Crystal	Space group	System	Functional	Remark	Result
TiMoNi₂Zn₂	P3̄m1	-	HSE	-	DOS within ~0.2 eV of EF 0.188 states/eV per atom; G_Hill 84.69 GPa; Young's modulus (Voigt–Reuss–Hill average) 218.9 GPa; elastic modulus C11 309.4 GPa; elastic modulus C12 119.7 GPa; elastic modulus C13 82.74 GPa
Cd₂HgO₃	R3̄m	-	SevenNet-0 (machine-learned potential)	-	bulk elastic modulus 96 GPa
GaBNSb	P3m1	+3.6% biaxial strain in the (0001) plane, other dimensions held	r²SCAN	doubtful	ρλ along the c-axis 84.38 10⁻¹⁶ Ω m²
WC-type RuB	-	-	GGA-PBEsol	-	elastic modulus C13 177.1 GPa; elastic modulus C33 764.4 GPa; elastic modulus C44 177.6 GPa; polycrystalline Poisson's ratio ν (Hill average) 0.255; polycrystalline longitudinal sound velocity 7.966 km s⁻¹; speed of sound (shear waves, polycrystal) 4.567 km s⁻¹